{"formula": "La4Y2O9", "sg": "P-3m1, trigonal", "xc": "r2SCAN", "mean atomic volume [Å^3/atom]": 15.5}
{"formula": "InAlCl6", "sg": "C2, monoclinic", "case": "ε_biax = +1% in the (001) plane", "xc": "BEEF-vdW", "mean atomic volume [Å^3/atom]": 27.0}